We ran r²SCAN with half a core hole on an O atom (of a hydroxyl; neighbours Ga at 1.89 Å (which has 4 O), Ga at 1.99 Å (5 O); H at 0.985 Å; 0.98 Å from the defect) at interstitial H (charge +1; as a hydroxyl; nearest metals Ga at 2.4 Å, Ga at 2.5 Å, Ga at 2.8 Å, Ga at 3.3 Å and Ga at 3.3 Å) in amorphous Ga2O3 (remark: such values missed their lab check; a learned potential made the glass; includes a lasting rearrangement of the glass) and found that its ΔE_onset (O K-edge XAS, relative to the same atom without the defect) is 1.97 eV and its shift of the intensity-weighted mean energy of the O K-edge absorption vs. the same atom with the defect absent is 1.18 eV.
When an O atom (neighbours Ga at 1.85 Å (which has 4 O), Ga at 1.88 Å (4 O), In at 2.12 Å (5 O); 2.57 Å from the defect) at an O vacancy (charge 0; the missing O was bonded to 1 In, 1 Ga and 1 Zn; nearest metals Zn at 1.5 Å, Ga at 1.6 Å, In at 2.5 Å, Ga at 3.1 Å and Ga at 3.1 Å) in amorphous phase of In-Ga-Zn-O with 1:3:2 cation stoichiometry is calculated with r²SCAN with half a core hole (remark: such values missed their lab check; a learned potential made the glass), the ΔE_onset (O K-edge XAS, relative to the same atom without the defect) is -0.57 eV and the shift of the intensity-weighted mean energy of the O K-edge absorption vs. the same atom with the defect absent is -0.19 eV.
When an O atom (neighbours Ga at 1.82 Å (which has 4 O), Ga at 1.85 Å (4 O), In at 2.07 Å (5 O); 2.33 Å from the defect) at an O vacancy (charge +2; the missing O was bonded to 2 In, 1 Ga and 1 Zn; nearest metals Ga at 2.0 Å, In at 2.1 Å, In at 2.5 Å, Zn at 2.6 Å and Zn at 3.2 Å) in amorphous In-Ga-Zn oxide (In:Ga:Zn = 4:2:3) is calculated with r²SCAN with a full core hole (remark: such values missed their lab check; a learned potential made the glass), the ΔE_onset (O K-edge XAS, relative to the same atom without the defect) is 0.13 eV and the shift of the intensity-weighted mean energy of the O K-edge absorption vs. the same atom with the defect absent is 0.39 eV.
We ran r²SCAN with a full core hole on an O atom (neighbours Ga at 1.92 Å (which has 4 O), Ga at 1.98 Å (4 O), Zn at 2.06 Å (4 O), Zn at 2.09 Å (4 O); 1.46 Å from the defect) at an O vacancy (charge +2; the missing O was bonded to 1 In, 1 Ga and 2 Zn; nearest metals Zn at 1.7 Å, Zn at 2.1 Å, Ga at 2.3 Å, In at 2.7 Å and Zn at 3.1 Å) in amorphous phase of In-Ga-Zn-O with 1:1:4 cation stoichiometry (remark: such values missed their lab check; a learned potential made the glass) and found that its ΔE_onset (O K-edge XAS, relative to the same atom without the defect) is 0.41 eV and its shift of the intensity-weighted mean energy of the O K-edge absorption vs. the same atom with the defect absent is -0.67 eV.
When an O atom (neighbours Ga at 1.94 Å (which has 5 O), Zn at 2.05 Å (4 O), In at 2.21 Å (5 O), In at 2.23 Å (6 O); 2.57 Å from the defect) at an O vacancy (charge +2; the missing O was bonded to 3 In and 1 Zn; nearest metals Zn at 2.1 Å, In at 2.4 Å, In at 2.7 Å, In at 2.8 Å and Ga at 3.2 Å) in amorphous In-Ga-Zn oxide (In:Ga:Zn = 4:1:1) is calculated with LAK with a full core hole on r²SCAN geometries (remark: such values missed their lab check; a learned potential made the glass; includes a lasting rearrangement of the glass), the ΔE_onset (O K-edge XAS, relative to the same atom without the defect) is -0.16 eV and the shift of the intensity-weighted mean energy of the O K-edge absorption vs. the same atom with the defect absent is 0.01 eV.
We ran r²SCAN with half a core hole on an O atom (neighbours Ga at 1.83 Å (which has 4 O), Zn at 1.86 Å (3 O), Ga at 1.92 Å (3 O); 2.27 Å from the defect) at an O vacancy (charge 0; the missing O was bonded to 1 In, 1 Ga and 1 Zn; nearest metals Ga at 1.5 Å, In at 1.9 Å, Zn at 2.2 Å, Ga at 3.3 Å and Ga at 3.4 Å) in amorphous InGaZnO4 of low density (4.75 g/cm³) (remark: such values missed their lab check; a learned potential made the glass) and found that its ΔE_onset (O K-edge XAS, relative to the same atom without the defect) is -0.23 eV and its shift of the intensity-weighted mean energy of the O K-edge absorption vs. the same atom with the defect absent is 0.00 eV.
We ran r²SCAN with half a core hole on an O atom (neighbours Ga at 1.90 Å (which has 4 O), Zn at 1.96 Å (3 O), Zn at 2.03 Å (5 O), Zn at 2.07 Å (3 O); 2.93 Å from the defect) at an O vacancy (charge 0; the missing O was bonded to 1 Ga and 3 Zn; nearest metals Ga at 1.6 Å, Zn at 1.6 Å, Zn at 1.9 Å, Zn at 2.5 Å and Zn at 3.3 Å) in amorphous phase of In-Ga-Zn-O with 1:3:6 cation stoichiometry (remark: such values missed their lab check; a learned potential made the glass) and found that its ΔE_onset (O K-edge XAS, relative to the same atom without the defect) is -0.44 eV and its shift of the intensity-weighted mean energy of the O K-edge absorption vs. the same atom with the defect absent is -0.04 eV.
When an O atom (neighbours Zn at 1.97 Å (which has 4 O), Zn at 2.01 Å (3 O), Zn at 2.03 Å (4 O), In at 2.17 Å (6 O); 3.1 Å from the defect) at an O vacancy (charge 0; the missing O was bonded to 1 Ga and 2 Zn; nearest metals Ga at 1.5 Å, Zn at 1.6 Å, Zn at 2.0 Å, Zn at 3.5 Å and Zn at 3.6 Å) in amorphous phase of In-Ga-Zn-O with 1:1:2 cation stoichiometry is calculated with LAK with a full core hole on r²SCAN geometries (remark: such values missed their lab check; a learned potential made the glass), the ΔE_onset (O K-edge XAS, relative to the same atom without the defect) is -0.41 eV and the shift of the intensity-weighted mean energy of the O K-edge absorption vs. the same atom with the defect absent is 0.05 eV.
We ran LAK with a full core hole on r²SCAN geometries on an O atom (of a hydroxyl; neighbours In at 2.21 Å (which has 6 O), In at 2.21 Å (5 O), In at 2.21 Å (6 O); H at 0.999 Å; 1.0 Å from the defect) at interstitial H (charge +1; as a hydroxyl; nearest metals Ga at 2.4 Å, In at 2.6 Å, In at 2.6 Å, Zn at 2.7 Å and In at 2.8 Å) in amorphous In-Ga-Zn oxide (In:Ga:Zn = 3:1:2) (remark: such values missed their lab check; a learned potential made the glass) and found that its ΔE_onset (O K-edge XAS, relative to the same atom without the defect) is 2.30 eV and its shift of the intensity-weighted mean energy of the O K-edge absorption vs. the same atom with the defect absent is 1.22 eV.
We ran r²SCAN with a full core hole on an O atom (of a hydroxyl; neighbours In at 2.12 Å (which has 5 O), In at 2.28 Å (6 O), In at 2.30 Å (6 O); H at 0.987 Å; 0.99 Å from the defect) at interstitial H (charge +1; as a hydroxyl; nearest metals In at 2.4 Å, Ga at 2.7 Å, In at 2.7 Å, In at 2.8 Å and In at 2.9 Å) in amorphous In-Ga oxide (In:Ga = 3:1) (remark: such values missed their lab check; a learned potential made the glass) and found that its ΔE_onset (O K-edge XAS, relative to the same atom without the defect) is 2.36 eV and its shift of the intensity-weighted mean energy of the O K-edge absorption vs. the same atom with the defect absent is 0.88 eV.
We ran r²SCAN with a full core hole on an O atom (neighbours In at 2.16 Å (which has 6 O), In at 2.16 Å (6 O), In at 2.22 Å (5 O), In at 2.32 Å (4 O); 3.7 Å from the defect) at an O vacancy (charge 0; the missing O was bonded to 4 In; nearest metals In at 1.7 Å, In at 2.1 Å, In at 2.5 Å, In at 2.6 Å and Ga at 3.8 Å) in non-crystalline In-Ga oxide of metal composition In:Ga = 1:1 (remark: such values missed their lab check; a learned potential made the glass; includes a lasting rearrangement of the glass) and found that its ΔE_onset (O K-edge XAS, relative to the same atom without the defect) is 0.08 eV and its shift of the intensity-weighted mean energy of the O K-edge absorption vs. the same atom with the defect absent is 0.02 eV.
We ran r²SCAN with a full core hole on an O atom (neighbours Ga at 1.82 Å (which has 4 O), In at 2.18 Å (6 O), In at 2.21 Å (6 O); 2.76 Å from the defect) at an O vacancy (charge 0; the missing O was bonded to 2 In and 1 Zn; nearest metals In at 1.4 Å, In at 2.1 Å, Zn at 2.2 Å, In at 3.2 Å and Zn at 3.3 Å) in amorphous phase of In-Ga-Zn-O with 5:1:3 cation stoichiometry (remark: such values missed their lab check; a learned potential made the glass) and found that its ΔE_onset (O K-edge XAS, relative to the same atom without the defect) is 0.01 eV and its shift of the intensity-weighted mean energy of the O K-edge absorption vs. the same atom with the defect absent is -0.14 eV.
We ran r²SCAN with half a core hole on an O atom (neighbours Ga at 1.87 Å (which has 4 O), In at 2.20 Å (5 O), In at 2.26 Å (3 O), In at 2.43 Å (6 O); 3.08 Å from the defect) at an O vacancy (charge 0; the missing O was bonded to 2 In and 1 Zn; nearest metals In at 1.3 Å, In at 2.2 Å, Zn at 2.8 Å, Ga at 3.2 Å and In at 3.5 Å) in amorphous phase of In-Ga-Zn-O with 3:1:1 cation stoichiometry (remark: such values missed their lab check; a learned potential made the glass; includes a lasting rearrangement of the glass) and found that its ΔE_onset (O K-edge XAS, relative to the same atom without the defect) is -0.34 eV and its shift of the intensity-weighted mean energy of the O K-edge absorption vs. the same atom with the defect absent is -0.70 eV.
When an O atom (neighbours Zn at 1.94 Å (which has 3 O), In at 2.09 Å (6 O), In at 2.16 Å (6 O); 3.1 Å from the defect) at an O vacancy (charge 0; the missing O was bonded to 1 In, 1 Ga and 1 Zn; nearest metals Zn at 1.5 Å, Ga at 1.7 Å, In at 2.7 Å, Zn at 3.2 Å and Zn at 3.4 Å) in amorphous phase of In-Ga-Zn-O with 5:1:6 cation stoichiometry is calculated with r²SCAN with a full core hole (remark: such values missed their lab check; a learned potential made the glass; it may ionize in a larger cell), the ΔE_onset (O K-edge XAS, relative to the same atom without the defect) is -0.26 eV and the shift of the intensity-weighted mean energy of the O K-edge absorption vs. the same atom with the defect absent is 0.13 eV.
We ran LAK with a full core hole on r²SCAN geometries on an O atom (of a hydroxyl; neighbours Ga at 1.87 Å (which has 4 O), In at 2.21 Å (6 O), Zn at 2.30 Å (5 O); H at 0.977 Å; 0.98 Å from the defect) at interstitial H (charge +1; as a hydroxyl; nearest metals Ga at 2.4 Å, Zn at 2.7 Å, In at 2.7 Å, Ga at 2.8 Å and In at 3.0 Å) in amorphous phase of In-Ga-Zn-O with 1:2:1 cation stoichiometry (remark: such values missed their lab check; a learned potential made the glass) and found that its ΔE_onset (O K-edge XAS, relative to the same atom without the defect) is 2.29 eV and its shift of the intensity-weighted mean energy of the O K-edge absorption vs. the same atom with the defect absent is 0.87 eV.
When an O atom (neighbours In at 2.10 Å (which has 5 O), In at 2.10 Å (5 O), In at 2.10 Å (5 O); 3.16 Å from the defect) at an O vacancy (charge +2; the missing O was bonded to 3 In; nearest metals In at 2.1 Å, In at 2.1 Å, In at 2.3 Å, In at 3.5 Å and In at 3.6 Å) in amorphous-phase In2O3 is calculated with r²SCAN with half a core hole (remark: such values missed their lab check; a learned potential made the glass; includes a lasting rearrangement of the glass), the ΔE_onset (O K-edge XAS, relative to the same atom without the defect) is 0.10 eV and the shift of the intensity-weighted mean energy of the O K-edge absorption vs. the same atom with the defect absent is 0.00 eV.
When an O atom (neighbours Zn at 1.89 Å (which has 4 O), Zn at 1.98 Å (5 O), In at 2.13 Å (6 O), In at 2.22 Å (4 O); 3.19 Å from the defect) at an O vacancy (charge 0; the missing O was bonded to 2 In and 2 Zn; nearest metals Zn at 1.5 Å, In at 1.9 Å, In at 2.4 Å, Zn at 2.6 Å and Zn at 3.0 Å) in non-crystalline In-Zn oxide of metal composition In:Zn = 1:3 is calculated with r²SCAN with a full core hole (remark: such values missed their lab check; a learned potential made the glass; it may ionize in a larger cell; includes a lasting rearrangement of the glass), the ΔE_onset (O K-edge XAS, relative to the same atom without the defect) is -0.21 eV and the shift of the intensity-weighted mean energy of the O K-edge absorption vs. the same atom with the defect absent is 0.10 eV.
When an O atom (neighbours Zn at 2.03 Å (which has 4 O), In at 2.09 Å (5 O), In at 2.12 Å (5 O), In at 2.34 Å (6 O); 2.43 Å from the defect) at an O vacancy (charge +2; the missing O was bonded to 2 In and 2 Zn; nearest metals In at 2.4 Å, Zn at 2.7 Å, In at 2.8 Å, Zn at 3.2 Å and In at 3.6 Å) in amorphous phase of In-Ga-Zn-O with 2:1:2 cation stoichiometry is calculated with LAK with a full core hole on r²SCAN geometries (remark: such values missed their lab check; a learned potential made the glass; includes a lasting rearrangement of the glass), the ΔE_onset (O K-edge XAS, relative to the same atom without the defect) is -0.40 eV and the shift of the intensity-weighted mean energy of the O K-edge absorption vs. the same atom with the defect absent is -0.01 eV.
When an O atom (neighbours Ga at 1.84 Å (which has 4 O), Zn at 2.01 Å (4 O), In at 2.10 Å (5 O); 2.46 Å from the defect) at an O vacancy (charge +2; the missing O was bonded to 2 In and 1 Zn; nearest metals In at 2.2 Å, Zn at 2.4 Å, In at 2.4 Å, In at 3.1 Å and Zn at 3.2 Å) in amorphous phase of In-Ga-Zn-O with 2:1:1 cation stoichiometry is calculated with LAK with a full core hole on r²SCAN geometries (remark: such values missed their lab check; a learned potential made the glass), the ΔE_onset (O K-edge XAS, relative to the same atom without the defect) is -0.29 eV and the shift of the intensity-weighted mean energy of the O K-edge absorption vs. the same atom with the defect absent is -0.22 eV.
When an O atom (of a hydroxyl; neighbours Ga at 1.91 Å (which has 5 O), Zn at 2.08 Å (5 O); H at 0.971 Å; 0.97 Å from the defect) at interstitial H (charge +1; as a hydroxyl; nearest metals Ga at 2.4 Å, Zn at 2.5 Å, Ga at 2.5 Å, Ga at 2.8 Å and In at 2.9 Å) in amorphous In-Ga-Zn oxide (In:Ga:Zn = 2:2:1) is calculated with LAK with a full core hole on r²SCAN geometries (remark: such values missed their lab check; a learned potential made the glass; includes a lasting rearrangement of the glass), the ΔE_onset (O K-edge XAS, relative to the same atom without the defect) is 2.72 eV and the shift of the intensity-weighted mean energy of the O K-edge absorption vs. the same atom with the defect absent is 0.74 eV.
When an O atom (neighbours In at 2.09 Å (which has 5 O), In at 2.19 Å (6 O), In at 2.28 Å (6 O), In at 2.34 Å (5 O); 2.37 Å from the defect) at an O vacancy (charge +2; the missing O was bonded to 3 In and 1 Zn; nearest metals Zn at 2.1 Å, In at 2.2 Å, In at 2.5 Å, In at 2.7 Å and Zn at 3.4 Å) in non-crystalline In-Zn oxide of metal composition In:Zn = 1:1 is calculated with r²SCAN with half a core hole (remark: such values missed their lab check; a learned potential made the glass), the ΔE_onset (O K-edge XAS, relative to the same atom without the defect) is -0.15 eV and the shift of the intensity-weighted mean energy of the O K-edge absorption vs. the same atom with the defect absent is -0.06 eV.